DFT results

[transition-state theory on rev-vdW-DF2//r2SCAN+rVV10] bare W(110), isopropoxodimethylaluminium adsorbed on a full inhibitor layer of acetic acid (bound by AcOH → C2H3O2* + ½ H2; 7.4 per nm²), 1.48 nm² cell, gas at 10 Pa (remark: not checked against measurements; with estimated vibrations): log10 of the equilibrium fractional coverage by the intact molecule at 250 °C, ignoring reactions = -3.4
[PBEsol (partly with r2SCAN force constants) + T-matrix and Boltzmann transport] α-Ga2O3 [No. 167], As_Ga defect, charge q = 0, n_def = 1×10²⁰ cm⁻³ (remark: the same calculation in r2SCAN missed its lab check): average mass-only phonon-defect scattering rate at 1.5 THz = 0.0017 ns⁻¹, average mass-only phonon-defect scattering rate at 2 THz = 0.0060 ns⁻¹, average mass-only phonon-defect scattering rate at 3 THz = 0.052 ns⁻¹, average mass-only phonon-defect scattering rate at 4 THz = 0.41 ns⁻¹, average mass-only phonon-defect scattering rate at 6 THz = 0.54 ns⁻¹, average mass-only phonon-defect scattering rate at 8 THz = 0.64 ns⁻¹
[r2SCAN] Cu substituting for Si at the Σ13 (510)[001] symmetric tilt grain boundary in diamond-cubic Si, substituting on the most compressed Si site, charge 0, one solute atom per 1.51 nm² (remark: not checked against measurements): E_seg relative to a substitutional site in bulk Si (negative if bound) = -0.49 eV
[rev-vdW-DF2//r2SCAN+rVV10] (110) RuAl with 6.0 Cl nm⁻² on its terrace, etch step *AlCl2 + *Cl → AlCl3(g) (the Al is an adatom, and takes Cl from the terrace), surface area of 1.00 nm² per cell (remark: not checked against measurements; its electronic state is in doubt; r2SCAN+rVV10's magnetism here may be an artefact): energy change of reaction through to fully separated products = 2.11 eV, reaction energy to the adsorbed products, before desorption = 0.09 eV, E_des(product) = 2.01 eV, reaction energy to the adsorbed product in its lowest form found = 0.10 eV, E_des (from the most stable adsorbed form found) = 2.00 eV
[ωB97M-V//ωB97X-D3(BJ)] dissociation of gas-phase MoI2⁺ into MoI⁺ and I (remark: not checked against measurements; includes a large, rough spin-orbit shift): ΔE of dissociation at 0 K = 1.99 eV
[r2SCAN] Ta-doped Σ3 (111)[1-10] symmetric tilt grain boundary of fcc Cu, one impurity atom per 0.66 nm² (remark: only its sign was checked against measurements): solute-induced change in the work of separation per solute atom in the Rice-Wang model, lowest-energy site on either fracture surface (negative = embrittling) = -0.02 eV, change in work of separation per unit area (solute at its most stable site on either fracture surface) = 0.00 J/m2
[r2SCAN+rVV10] polar orthorhombic (Pca21) ZrO2 with Mg on 3.12% of the cation sites and compensating vacancies on 1.56% of the O sites, (111) film with εxx = εyy = -1% in the film plane, one quasirandom Zr31MgO63 supercell, monodomain, index 1 for the long axis, index 3 for the polarization direction relative to fluorite (remark: not checked against measurements): elastic stiffness coefficient c11 (Voigt notation) = 382 GPa, elastic stiffness coefficient c22 (Voigt notation) = 383 GPa, elastic stiffness coefficient c33 (Voigt notation) = 374 GPa, elastic stiffness coefficient c23 (Voigt notation) = 128 GPa, elastic stiffness coefficient c13 (Voigt notation) = 119 GPa, elastic stiffness coefficient c12 (Voigt notation) = 153 GPa
[transition-state theory on r2SCAN+rVV10] pristine Ru(0001), HfI4 adsorbed on a full inhibitor layer of butanal (bound by butanal → C4H7O* + ½ H2; 3.8 per nm²), less one molecule per cell,, A = 1.57 nm² per cell (remark: not checked against measurements; with estimated vibrations): Arrhenius E_des for intact molecular desorption at 250 °C = 2.51 eV, log₁₀ of the Arrhenius prefactor for desorption of the intact molecule, in s⁻¹, at 250 °C = 18.5, log10 of the first-order rate constant for molecular desorption in s⁻¹ at 150 °C = -11.4, log10 of the first-order rate constant for molecular desorption in s⁻¹ at 250 °C = -5.6, log10 of the first-order rate constant for molecular desorption in s⁻¹ at 350 °C = -1.8
[PBEsol (partly with r2SCAN force constants) + T-matrix and Boltzmann transport] m-HfO2, Ti_Hf defect, charge q = 0, n_def = 1×10²⁰ cm⁻³ (remark: the same calculation in r2SCAN missed its lab check; the host's anharmonic force constants fit less well than usual): average mass-only phonon-defect scattering rate at 1.5 THz = 0.59 ns⁻¹, average mass-only phonon-defect scattering rate at 2 THz = 1.8 ns⁻¹, average mass-only phonon-defect scattering rate at 3 THz = 11 ns⁻¹, average mass-only phonon-defect scattering rate at 4 THz = 35 ns⁻¹, average mass-only phonon-defect scattering rate at 6 THz = 49 ns⁻¹, average mass-only phonon-defect scattering rate at 8 THz = 30 ns⁻¹
[optB88-vdW//rev-vdW-DF2] CNH2* on Si-terminated t-MoSi2(112) (remark: the same calculation in rev-vdW-DF2 missed its lab check): formation energy E_f with respect to gaseous CH4, NH3 and H2 = 1.52 eV
[harmonic transition-state theory on r2SCAN+rVV10//rev-vdW-DF2] *CH3C(CH2)O → *CH3C(CH)O + *H over Mo(110) (remark: the same calculation in rev-vdW-DF2 missed its lab check on barriers): base-10 logarithm of the forward reaction rate constant in s⁻¹ at 200 °C = 9.3, base-10 logarithm of the forward reaction rate constant in s⁻¹ at 300 °C = 10.0, base-10 logarithm of the forward reaction rate constant in s⁻¹ at 400 °C = 10.5, log10(k_rev/s⁻¹) at 300 °C, per site at unit coverages = 4.3
[HSE06 ΔSCF on r2SCAN+rVV10 geometries] a-InGaZnO4 with OH coverage of 6.9 nm⁻², F atom (in F6Mo; bonded to Mo, and to Zn of the surface) of reacted MoF6 (turned into F6MoO (with O from the slab, on In and Zn)), coverage 0.86 × 10¹⁴ cm⁻² (remark: its lab check passed, but had no case like this; one small patch, and a learned potential made the glass; the surface is metastable, as it has a lower form; other products may be lower): BE(F 1s) relative to E_vac of the surface prior to adsorption (single-line experimental calibration) = 689.92 eV
[r2SCAN+rVV10] antiparallel bilayer of SnS2 on HfS2 with its upper layer shifted 7/12 of the cell's long diagonal from AbC CbA stacking, sites lettered from the bottom, anions in capitals, strained to a common lattice, AbC AcB is at 1/3 (remark: not checked against measurements): energy difference relative to the AbC AcB stacking configuration = 15.49 meV per unit cell, van der Waals gap (distance between facing atomic planes) = 3.167 Å, out-of-plane potential difference (top minus bottom, in vacuum) = -16.1 mV
[HSE06] Ge-I, Cu_Ge defect, overall spin moment 2 μB when the defect charge is -1, 1 μB when it is -2 (remark: the spin is unsure; such values missed their lab check): Franck–Condon shift dFC in charge state -1, from the geometry of charge state -2 = 0.04 eV, mean number of phonons emitted (Huang–Rhys factor) on relaxing in charge state -1 from the charge -2 geometry = 6.3, effective phonon energy at charge -1, -1/-2 configuration coordinate = 6 meV, Franck–Condon shift dFC in charge state -2, from the geometry of charge state -1 = 0.06 eV, mean number of phonons emitted (Huang–Rhys factor) on relaxing in charge state -2 from the charge -1 geometry = 5.8, effective phonon energy at charge -2, -1/-2 configuration coordinate = 11 meV
[B2GP-PLYP-D3(BJ)//ωB97X-D3(BJ)] dissociative electron attachment to gas-phase ZrBr producing Zr⁻ and Br (remark: not checked against measurements; includes a large, rough spin-orbit shift; a ground state's spin is unsure; an atom's spin-orbit lowering may be too small): Eth (thermochemical, 0 K) = 3.83 eV
[r2SCAN+rVV10//rev-vdW-DF2] adsorbed layer of Al atoms on Ni(111), in-plane cell area 0.85 nm² (remark: not checked against measurements; at best metastable in rev-vdW-DF2; lies above a mixture of thinner and denser layers in rev-vdW-DF2): mean formation energy per adsorbate under Al-rich conditions (μ_Al of the bulk solid) at 16.5 nm⁻² = -0.61 eV
[r2SCAN+rVV10] polar orthorhombic (Pca21) Hf0.5Zr0.5O2 with La on 6.25% of the cation sites, Ce on 3.12% of the cation sites and compensating vacancies on 1.56% of the O sites, stress-free, one quasi-random Zr15Hf14La2CeO63 cell: mean static k value at fixed strain = 24.9, static dielectric constant along the long a axis at fixed strain = 21.5, clamped static relative permittivity along b = 26.1, low-frequency dielectric constant along [001], the polar axis, at constant strain = 27.0
[PBEsol ΔSCF on r2SCAN geometries] wurtzite GaN [P63mc], Li on Ga's site, charge -2, atom: N with 3 Ga at 1.88 to 1.89 Å and 1 Li at 2.03 Å, 2.0 Å from the defect (remark: such values missed their lab check): N 1s BE shift vs. pristine crystal = -1.72 eV
[r2SCAN with HSE06 band edges] YAG (Y3Al5O12), B_Y defect (remark: a further charge may be stable): q_max (stable charge states) = 1 e
[r2SCAN-D4//ωB97X-D3(BJ)] fragmentation of gaseous HfCl(NH2)3 into HfCl(NH2)2 and NH2⁻ upon electron capture (remark: not checked against measurements): Eth (thermochemical, 0 K) = 3.89 eV
[HISS] Si dangling bond (backed by two O and one Ge) near the interface of SiO2 on Ge(001), 1.1 Å into the amorphous SiO2 from interface 2, total charge +1, reaction: Si-H + H in a bond of the channel → bare Si + H2 (remark: one path at one site in one model; the bonds that change differ from those named; the same calculation in HSE06 missed its lab check): EIS − [E(DB⁰) + E(H2, gas) + E(h⁺ at Ge VBM)] = -1.03 eV, ΔE of the final state (reference: dangling bond alone at q = 0, free H2, one hole at the Ge VBM) = -1.34 eV
[rev-vdW-DF2] substrate-free 1L-GaTe with one adsorbed Te atom: lowest-energy charge state for a mid-gap Fermi level = 0.00 e
[HSE06] polar orthorhombic (Pca21) ZrO2 with Tb on 6.25% of the cation sites and compensating vacancies on 1.56% of the O sites, fully relaxed, one Zr30Tb2O63 special quasirandom structure (SQS), single-domain, x_1 along the long axis and x_3 along P, with P referenced to fluorite (remark: not checked against measurements): elastic stiffness coefficient c11 (Voigt notation) = 338 GPa, elastic stiffness coefficient c22 (Voigt notation) = 391 GPa, elastic stiffness coefficient c33 (Voigt notation) = 396 GPa, elastic stiffness coefficient c23 (Voigt notation) = 134 GPa, elastic stiffness coefficient c13 (Voigt notation) = 106 GPa, elastic stiffness coefficient c12 (Voigt notation) = 136 GPa
[ωB97M-V//ωB97X-D3(BJ)] CF⁺ + CH dissociation channel of isolated C2HF⁺, parent molecule: fluoroacetylene (remark: not checked against measurements): ΔE of dissociation at 0 K = 5.57 eV
[r2SCAN+rVV10//PBE0-D3(BJ)] gas-phase reaction SiBr(CH3)3 → C2H6 + SiBrCH3 (remark: not checked against measurements): molar reaction enthalpy at 298 K = 261.3 kJ mol⁻¹
[ωB97M-V/C-PCM//B3LYP-D4] the aqueous cleavage of the Ge-Ge bond of GeH(GeH3)(SiH3)-GeH3 (a cluster model of SiGe) by water, 3 further explicit waters, in pure water, direct path with no adduct (remark: this method missed its lab check; a lower path may exist; ωB97M-V's barriers for Ge and SiGe are far above those from measured etch rates): ΔG‡(25 °C, largest rise from reactants or any earlier minimum) = 195.8 kJ mol⁻¹, log10(k_Eyring/s⁻¹) per bond at 25 °C in pure water = -21.5
[r2SCAN with semicore states] amorphous GaZnO_x (Ga/Zn = 1/5), Zn atom (bonded to 5 O at 2.05 to 2.18 Å), undefected host, quenched structure no. 1 (remark: such values missed their lab check; a learned potential made the glass): C_Q (e²qQ/h) of ⁶⁷Zn = 16.2 MHz
[transition-state theory on rev-vdW-DF2//r2SCAN+rVV10] amorphous Al2O3 with 7.2 OH per nm², reaction O-H* + MoO2Cl2 → O-MoO2Cl* + HCl at a full inhibitor layer of ethanol (bound by EtOH + OH* → C2H5O* + H2O; 5.4 per nm²), 1.11 nm² cell, gas at 10 Pa (remark: not checked against measurements; one patch of a glass that a learned potential made; the slab has a lower form; with estimated vibrations): base-10 logarithm of the per-site net rate in s⁻¹ at 250 °C, assuming no competing reactions = -0.4, base-10 logarithm of the per-site net rate in s⁻¹ at 400 °C, assuming no competing reactions = -0.6, base-10 logarithm of the per-site net rate in s⁻¹ at 550 °C, assuming no competing reactions = -0.6
[DLPNO-CCSD(T)/CBS//B3LYP-D4 plus ωB97M-V/SMD solvation] hydrolytic cleavage of the silicon–oxygen bond of the SiO2 model compound Si(OH)3-OSi(OH)3 by H3O⁺ in aqueous acid, 1 further explicit water, etchant at 1 mol/L, associative path (remark: this method missed its lab check; in ωB97M-V/SMD it lies below a neighboring minimum, so is no barrier from that side; with so few waters the separated reactants lie too high, so the etchant seems too reactive): Gibbs free energy of the first transition state (Si-O bond formation and H transfer) relative to the separated reactants at 25 °C = 76.1 kJ mol⁻¹
[ωB97X-D3(BJ)] gaseous RhH(CO)2, name: dicarbonylhydridorhodium: E_ZPE = 0.624 eV, ω_min (harmonic) = 34 cm^-1, maximum harmonic vibrational wavenumber = 2251 cm^-1
[r2SCAN-D4//ωB97X-D3(BJ)] gas-phase dissociative ionization e⁻ + BMe(PH3) → B(PH3) + CH3⁺ + 2 e⁻ (remark: not checked against measurements; a ground state's spin is unsure): Eth (thermochemical, 0 K) = 13.96 eV
[r2SCAN] Ti2N [P42/mnm], Ni on N's site: Ni magnetic moment = 0.0 μB, Ω_rel = 13.8 Å³, shortest Ni-Ti interatomic distance = 2.15 Å